Simulation summary

Mg2MnI6, 2D form by optPBE-vdW → maximum spin magnetic moment on a single atom 4.350 Bohr magnetons